formula & case & method & remark & result \\
\hline
the gas-phase reaction CoCp(CO) + SiH3OH → CoH(OSiH3)Cp(CO) & second reactant: a molecular model of a lone silanol, in its smallest model; surface modeled: silica & ωB97X-D3(BJ) & - & Hirshfeld charge at the Co center of the product 0.13 e \\
the gas-phase silylation RhCl3 + Si2H6 → Rh(SiH3)Cl2 + SiH3Cl & - & r2SCAN-D4 on a saddle from the learned potential OrbMol-v2 & not checked against measurements; DFT didn't confirm this saddle; a ground state's spin is unsure & transition-state electronic energy relative to the separated reactants (triplet path) -89.2 kJ/mol \\
underdense amorphous InGaZnO$_{4}$ of density 5.53 g/cm³ & Ga atom (bonded to 4 O at 1.80 to 1.93 Å), undefected host, quenched structure no. 6 & LAK on r2SCAN geometries & such values missed their lab check; a learned potential made the glass & nuclear quadrupole coupling constant C_Q of ⁷¹Ga 23.3 MHz \\
Cu(111) surface with an adatom & reaction CuCl2(PMe3)* → CuCl2(PMe3)(g) at the added Cu atom (originally bonded to 3 Cu), 1.37 nm² surface cell & r2SCAN+rVV10 & not checked against measurements; a ligand lies nearer to the terrace than to the adatom; a state may be metastable & energy required for desorption of the etch product 3.26 eV \\